DFT results

When Pd-site Cu in Ca-Pd-Ni-Ga compound CaPd$_{2}$NiGa$_{4}$ (space group R$\bar{3}$m) (substituted fraction x = 1/8) is calculated with r²SCAN (remark: doubtful), the substitutional energy is 1.0 eV.
We ran GGA-PBEsol on Ru substituting for Ag in AgAlTe2 (space group I-42d) (1 in 8) (remark: doubtful) and found that its substitutional energy is 2.7 eV.
We ran BLYP on Zn substituting for Pd (site 4 of 4) in Nb2Pd9In (space group P4/mmm) (1 in 18) (remark: doubtful: it includes the strain energy of another functional's geometry) and found that its substitutional energy is 0.4 eV.
When Y-site Zr (10-fold site) in yttrium nickel germanide Y$_{2}$NiGe$_{6}$ (space group Pm) (substituted fraction x = 1/8) is calculated with HSE, the substitutional energy is 0.5 eV.
We ran PET-OMat-S (machine-learned potential) on Co-site Zn (next to 4 Al and 4 Hf) in Hf-Co-Al compound HfCo$_{3}$Al$_{2}$ (space group P$\bar{3}$m1) (substituted fraction x = 1/18) and found that its substitutional energy is 1.1 eV.
When Bi-site Cd in scandium thallium bismuth sulfide ScTl$_{2}$BiS$_{4}$ (space group P2/m) (substituted fraction x = 1/4) is calculated with r2SCAN+SOC, the substitutional energy is -0.2 eV.
We ran DFT-LDA on Nb-site Na in C15 NbCr$_{2}$ (substituted fraction x = 1/8) (remark: doubtful: it includes the strain energy of another functional's geometry) and found that its substitutional energy is 3.4 eV.
When Ag substituting for Ir in Ti3Ir2Si3 (space group Cmcm) (1 in 12) is calculated with r2SCAN+D3(BJ), the substitutional energy is 2.4 eV.
When Zn substituting for Hg (next to 2 Se and 2 Te) in Hg3SeTe2 (space group Imm2) (1 in 15) is calculated with r²SCAN, the substitutional energy is -0.8 eV.
When Sc-site Hf in scandium gallium oxide Sc$_{3}$GaO$_{6}$ (space group R$\bar{3}$) (substituted fraction x = 1/12) is calculated with HSE, the substitutional energy is 2.7 eV.
We ran optB88-vdW on Pb substituting for V in VCo3 (space group Pm-3m) (1 in 8) (remark: doubtful: it includes the strain energy of another functional's geometry) and found that its substitutional energy is 3.0 eV.
When Si-site Pd in iron silicide Fe$_{2}$Si (space group P$\bar{3}$m1) (substituted fraction x = 1/12) is calculated with PET-OMat-S (machine-learned potential), the substitutional energy is 2.5 eV.
We ran AM05 on Sn-site Cd in D019 Ti$_{3}$Sn (substituted fraction x = 1/6) (remark: doubtful: it includes the strain energy of another functional's geometry) and found that its substitutional energy is 1.3 eV.
When Fe substituting for Ru in MnRuNiAl (space group F-43m) (1 in 8) is calculated with MACE-MPA-0 (machine-learned potential), the substitutional energy is 0.3 eV.
We ran GGA-PBEsol on Sb-site Sn in lanthanum rhodium antimonide La$_{6}$RhSb$_{2}$ (space group P31m) (substituted fraction x = 1/6) and found that its substitutional energy is 0.9 eV.
When Ti-site Zr (14-fold site) in Ti$_{4}$GeN$_{2}$ (space group Cmcm) (substituted fraction x = 1/24) is calculated with GGA-PBEsol, the substitutional energy is 0.4 eV.
We ran vdW-DF3-opt1 on Te-site S in palladium telluride PdTe$_{2}$ (space group P$\bar{3}$m1) (substituted fraction x = 1/36) (remark: doubtful: it includes the strain energy of another functional's geometry) and found that its substitutional energy is 0.2 eV.
We ran WC on Ba-site Cs (site 1 of 2) in potassium barium thallium iodide KBa$_{2}$TlI$_{6}$ (space group R3) (substituted fraction x = 1/8) (remark: doubtful: it includes the strain energy of another functional's geometry) and found that its substitutional energy is 2.7 eV.
When vanadium-site Nb (10-fold site) in V-Ni compound VNi (space group Pnma) (substituted fraction x = 1/16) is calculated with r2SCAN+SOC (remark: doubtful: it includes the strain energy of another functional's geometry), the substitutional energy is 0.1 eV.
We ran r2SCAN+D3(BJ)+SOC on Si-site Al in magnesium platinum silicide MgPtSi (space group Pnma) (substituted fraction x = 1/16) (remark: doubtful: it includes the strain energy of another functional's geometry) and found that its substitutional energy is -0.3 eV.
We ran rVV10 on W-site Fe (site 1 of 2) in niobium tungsten selenide NbW$_{3}$Se$_{8}$ (space group Imm2) (substituted fraction x = 1/6) and found that its substitutional energy is 0.6 eV.
When a substitutional Y atom in body-centered cubic W (substituted fraction x = 1/32) is calculated with DFT-LDA (remark: doubtful: it includes the strain energy of another functional's geometry), the substitutional energy is 1.8 eV.
We ran rMS-RPBEl on Si-site Be in hafnium silicide Hf$_{2}$Si (space group I4/mcm) (substituted fraction x = 1/8) and found that its substitutional energy is 2.0 eV.
We ran SevenNet-0 (machine-learned potential) on Cd-site Ga in B1 CdO (substituted fraction x = 1/16) and found that its substitutional energy is -1.1 eV.
When Mg-site Y in chalcopyrite MgGeP$_{2}$ (substituted fraction x = 1/8) is calculated with GGA-PBEsol, the substitutional energy is 0.1 eV.
When Mo-site Pt in molybdenum boride MoB (space group C2/c) (substituted fraction x = 1/14) is calculated with GGA-PBEsol, the substitutional energy is 2.0 eV.
We ran r²SCAN on B-site Ge in KBO$_{2}$ (space group R$\bar{3}$c) (substituted fraction x = 1/12) and found that its substitutional energy is 4.4 eV.
We ran PET-OMat-S (machine-learned potential) on Ga substituting for Zn in TiFe4Zn (space group F-43m) (1 in 4) and found that its substitutional energy is -0.4 eV.
We ran MACE-MPA-0 (machine-learned potential) on In-site Hg (site 1 of 2) in yttrium scandium indium nitride Y$_{3}$Sc$_{3}$In$_{2}$N$_{8}$ (space group Pm) (substituted fraction x = 1/4) and found that its substitutional energy is 2.0 eV.
When Ge-site Pb in cristobalite-type GeO$_{2}$ (space group P4$_{1}$2$_{1}$2) (substituted fraction x = 1/8) is calculated with r²SCAN, the substitutional energy is 3.6 eV.
When Te-site I (site 3 of 3) in ordered Cd$_{0.25}$Zn$_{0.75}$Se$_{0.25}$Te$_{0.75}$ (space group R3m) (substituted fraction x = 1/12) is calculated with r2SCAN+rVV10, the substitutional energy is 1.3 eV.
When Ta-site La in 2H-TaSe$_{2}$ (substituted fraction x = 1/8) is calculated with r2SCAN+D3(BJ), the substitutional energy is 0.0 eV.